Calculated properties

[r2SCAN on r2SCAN+rVV10 geometries] Si(100)-(2×1), with one F on each dimer atom, O atom (in C7H5CoO2; bonded to C, and to Si of the surface) of reacted CoCp(CO)2 (inserted into a surface Si-Si bond), coverage 0.85 per nm² (remark: other products may be lower): Bader charge on O in the ground state = -1.41 e, Bader charge of O with the core hole (hole charge included) = -0.85 e, ΔN_Bader of the adsorbate (core-hole state minus ground state, overestimates charge transfer) = 0.27
[r2SCAN+rVV10] Hf0.75Zr0.25O2:Sc (Pca2₁, 6.25% cation-site substitution, 1.56% of O sites vacant for charge balance), stress-free, one quasi-random Hf23Zr7Sc2O63 cell (remark: not checked against measurements): lattice parameter a = 5.232 Å, b-axis lattice parameter = 5.029 Å, cell parameter c = 5.064 Å
[RPBE//rev-vdW-DF2] surface reaction Ti(NH)Cl* + H* ⟶ Ti(NH)* + HCl* on the N/Ti-terminated TiN(100) slab (remark: the saddle is only one stage's, and another may be higher; freeing the products takes more than this barrier; a lower minimum lies just before the saddle; DFT didn't follow the whole path; a reactant or product has no intact minimum): ETS − EIS, with the reactants adsorbed separately as the initial state = 2.31 eV
[hybrid DFT (HSE06)] a-InGaZnO4 (cooled at 3 K/ps) with interstitial H, 168-atom sample no. 5, Fermi level at the conduction band minimum, against ½H2 (remark: a learned potential made the glass; the activation energy is too high, to judge by measurements): formation energy of the most stable site plus percolation barrier for migration, charge +1 = 0.32 eV